Q: What does PBE give for CaNiSb in P213?
A: The volume is 23.6 Å³ per atom.

Task: estimate the r2SCAN+U result for RbCrClF2 in Cmcm.
Answer: net moment 0.00 μB per atom